{"compound": "Ge3 La2 Pt1 Zn4", "space_group": "P-4m2, tetragonal", "method": "r2SCAN", "reflectance (λ = 450 nm) [%]": 52, "reflectance (λ = 550 nm) [%]": 54, "reflectance (λ = 633 nm) [%]": 55, "reflectance (λ = 650 nm) [%]": 55}
{"compound": "YFeC", "space_group": "Imma", "method": "r2SCAN", "reflectance (λ = 450 nm) [%]": 42, "reflectance (λ = 550 nm) [%]": 40, "reflectance (λ = 633 nm) [%]": 43, "reflectance (λ = 650 nm) [%]": 45}
{"compound": "Ga1 La3 Si1", "space_group": "P21/m, monoclinic", "method": "r2SCAN", "reflectance (λ = 450 nm) [%]": 55, "reflectance (λ = 550 nm) [%]": 53, "reflectance (λ = 633 nm) [%]": 55, "reflectance (λ = 650 nm) [%]": 56}
{"compound": "Nb1 W3", "space_group": "Fm-3m, cubic", "method": "r2SCAN", "reflectance (λ = 450 nm) [%]": 52, "reflectance (λ = 550 nm) [%]": 53, "reflectance (λ = 633 nm) [%]": 60, "reflectance (λ = 650 nm) [%]": 61}
{"compound": "Hf1 Ni1 Pd1 Rh1", "space_group": "Pmmm, orthorhombic", "method": "r2SCAN", "reflectance (λ = 450 nm) [%]": 61, "reflectance (λ = 550 nm) [%]": 57, "reflectance (λ = 633 nm) [%]": 53, "reflectance (λ = 650 nm) [%]": 52}
{"compound": "Ge2 Pd1", "space_group": "Fm-3m, cubic", "method": "r2SCAN", "reflectance (λ = 450 nm) [%]": 61, "reflectance (λ = 550 nm) [%]": 63, "reflectance (λ = 633 nm) [%]": 58, "reflectance (λ = 650 nm) [%]": 58}
{"compound": "Ba2 Bi1 Sb1 Sn1", "space_group": "Pmmn, orthorhombic", "method": "r2SCAN+rVV10", "reflectance (λ = 450 nm) [%]": 45, "reflectance (λ = 550 nm) [%]": 46, "reflectance (λ = 633 nm) [%]": 45, "reflectance (λ = 650 nm) [%]": 45}
{"compound": "In", "space_group": "I41/acd, tetragonal", "method": "r2SCAN", "reflectance (λ = 450 nm) [%]": 87, "reflectance (λ = 550 nm) [%]": 89, "reflectance (λ = 633 nm) [%]": 88, "reflectance (λ = 650 nm) [%]": 88}
{"compound": "Ag1 O6 Pd3", "space_group": "Cmmm, orthorhombic", "method": "r2SCAN", "reflectance (λ = 450 nm) [%]": 44, "reflectance (λ = 550 nm) [%]": 45, "reflectance (λ = 633 nm) [%]": 45, "reflectance (λ = 650 nm) [%]": 48}
{"compound": "In2 Mg1 Sn1", "space_group": "P4/mmm, tetragonal", "method": "r2SCAN", "reflectance (λ = 450 nm) [%]": 85, "reflectance (λ = 550 nm) [%]": 87, "reflectance (λ = 633 nm) [%]": 84, "reflectance (λ = 650 nm) [%]": 84}
{"compound": "C1 N1 Ti3 Zn1", "space_group": "P-3m1, trigonal", "method": "r2SCAN", "reflectance (λ = 450 nm) [%]": 52, "reflectance (λ = 550 nm) [%]": 49, "reflectance (λ = 633 nm) [%]": 50, "reflectance (λ = 650 nm) [%]": 50}
{"compound": "La1 Mg1 Pt2", "space_group": "R-3m, rhombohedral", "method": "r2SCAN", "reflectance (λ = 450 nm) [%]": 54, "reflectance (λ = 550 nm) [%]": 52, "reflectance (λ = 633 nm) [%]": 54, "reflectance (λ = 650 nm) [%]": 53}
{"compound": "Cr2 Fe1 Ni9", "space_group": "P4/mmm, tetragonal", "method": "r2SCAN", "reflectance (λ = 450 nm) [%]": 65, "reflectance (λ = 550 nm) [%]": 64, "reflectance (λ = 633 nm) [%]": 64, "reflectance (λ = 650 nm) [%]": 64}
{"compound": "In1 La3", "space_group": "I4/mmm, tetragonal", "method": "r2SCAN", "reflectance (λ = 450 nm) [%]": 66, "reflectance (λ = 550 nm) [%]": 65, "reflectance (λ = 633 nm) [%]": 67, "reflectance (λ = 650 nm) [%]": 67}
{"compound": "Ag2 Ga5 Zn2", "space_group": "P-1, triclinic", "method": "r2SCAN", "reflectance (λ = 450 nm) [%]": 77, "reflectance (λ = 550 nm) [%]": 76, "reflectance (λ = 633 nm) [%]": 75, "reflectance (λ = 650 nm) [%]": 75}
{"compound": "La1 Pd6 Pt6", "space_group": "Immm, orthorhombic", "method": "r2SCAN", "reflectance (λ = 450 nm) [%]": 58, "reflectance (λ = 550 nm) [%]": 61, "reflectance (λ = 633 nm) [%]": 64, "reflectance (λ = 650 nm) [%]": 65}
{"compound": "D019 WCo3", "space_group": "P63/mmc", "method": "r2SCAN", "reflectance (λ = 450 nm) [%]": 66, "reflectance (λ = 550 nm) [%]": 63, "reflectance (λ = 633 nm) [%]": 63, "reflectance (λ = 650 nm) [%]": 63}
{"compound": "Al2 Pd3", "space_group": "I4/mmm, tetragonal", "method": "r2SCAN", "reflectance (λ = 450 nm) [%]": 38, "reflectance (λ = 550 nm) [%]": 61, "reflectance (λ = 633 nm) [%]": 73, "reflectance (λ = 650 nm) [%]": 75}
{"compound": "Ba2 La1 O6 Re1", "space_group": "Fm-3m, cubic", "method": "r2SCAN", "reflectance (λ = 450 nm) [%]": 17, "reflectance (λ = 550 nm) [%]": 14, "reflectance (λ = 633 nm) [%]": 12, "reflectance (λ = 650 nm) [%]": 12}
{"compound": "AgGe2TeSe2", "space_group": "Cmc21", "method": "r2SCAN+rVV10", "reflectance (λ = 450 nm) [%]": 38, "reflectance (λ = 550 nm) [%]": 31, "reflectance (λ = 633 nm) [%]": 24, "reflectance (λ = 650 nm) [%]": 23}
{"compound": "Ca2 Pd3 Si2", "space_group": "C2/m, monoclinic", "method": "r2SCAN", "reflectance (λ = 450 nm) [%]": 39, "reflectance (λ = 550 nm) [%]": 45, "reflectance (λ = 633 nm) [%]": 53, "reflectance (λ = 650 nm) [%]": 55}
{"compound": "Zr2CrCoIr2Al2", "space_group": "P-4m2", "method": "r2SCAN", "reflectance (λ = 450 nm) [%]": 48, "reflectance (λ = 550 nm) [%]": 46, "reflectance (λ = 633 nm) [%]": 46, "reflectance (λ = 650 nm) [%]": 46}
{"compound": "Ir3 Pd1 Ti4", "space_group": "Pmma, orthorhombic", "method": "r2SCAN", "reflectance (λ = 450 nm) [%]": 50, "reflectance (λ = 550 nm) [%]": 51, "reflectance (λ = 633 nm) [%]": 55, "reflectance (λ = 650 nm) [%]": 55}
{"compound": "Cr1 Mn1 V2", "space_group": "P4/mmm, tetragonal", "method": "r2SCAN", "reflectance (λ = 450 nm) [%]": 55, "reflectance (λ = 550 nm) [%]": 51, "reflectance (λ = 633 nm) [%]": 50, "reflectance (λ = 650 nm) [%]": 50}